Computed values

With r2SCAN+U, we obtain for FeO8Si2Sr3 (Pmc21) a min. optical phonon freq. of -95 cm-1.

Calculations on In6S2Se3 (P21/m) with r2SCAN+rVV10 yield a density of 5.22 g/cm^3, an energy relative to the most stable decomposition products of 124 meV atom⁻¹ and an E_coh of 3.23 eV per atom.

With r2SCAN, we obtain for In2Ti3 (P4/m) a K_0 of 101 GPa.

With r2SCAN0, of the electrons alone, at long wavelengths, we obtain for rock-salt BaO (Fm-3m) an optical birefringence of 0.000 and a refractive index n of 1.876. Measurements on it find a refractive index of 1.98 (at 589.3 nm, 293 K).

Calculations on In2Si2O7 (C2/m) with HSE06 yield a static k value of 8.6.

Calculations on Ge2Pt7Sc (I4/mmm) with linear response in r2SCAN yield an EPC constant λ calculated with r2SCAN of 0.18.

Calculations on AlGaN2 (P3m1) with r2SCAN+rVV10 yield a computed minimum direct band gap of 3.39 eV.

Calculations on HgIn4Te3 (P2/c) with HSEsol yield a volume of 28.7 Å³/atom.

Calculations on N4PuSr3 (Fmm2) with HSE06 yield a computed band gap E_g of 1.19 eV.

With r2SCAN, we obtain for the (001) surface of CuGaSeS (Pmm2) (remark: may be polar) a surface energy of 1.12 J/m².

Calculations on KCuSn2 (Cmcm) with phonons alone in r2SCAN, at 300 K yield an electronic mean free path ℓ at T = 300 K calculated with r²SCAN of 9.1 nm.

With r2SCAN, we obtain for Zr8C3N2 (R-3m) a net magnetic moment μ of 0.00 μB per atom.